Formula & Symmetry & System & Theory & E_surf [J m-2] \\
\hline
Co6Pd(100) surface & C2/m & 11.8 Å slab & MACE-MPA-0 (machine-learned potential) & 2.48 \\